First-principles data

When ZrSc2Ru3P3 in Amm2 is calculated with rSCAN (remark: doubtful: it includes the strain energy of another functional's geometry), the mixing energy relative to ScRuP and ZrRuP in the P-62m structure is 7.216 meV atom⁻¹.